DFT results

With DFT-PBEsol, we obtain for Ti4C3N [R-3m, no. 166] a calculated Eg of 0.0 eV. With rSCAN, we obtain for TaNb5C6 (tantalum niobium carbide) [R32, no. 155] (under 3 GPa) a density of states within about 0.4 eV of the Fermi energy of 0.712 states/eV per atom.